Crystal & Symmetry & Theory & Result \\
\hline
ScSI & Pmmn & rev-vdW-DF2 & volume 29.2 Å³/atom \\
Fe2MnGa & Fm-3m & vdW-DF-cx & energy of formation -0.11 eV/atom \\
defect chalcopyrite ZnGa2Se4 & I-4 & HSE06+D3 & energy of formation -0.77 eV/atom \\
BaCuTeF & P4/nmm, No. 129 & r2SCAN, corrected for spin-orbit coupling & energy of formation -2.13 eV/atom \\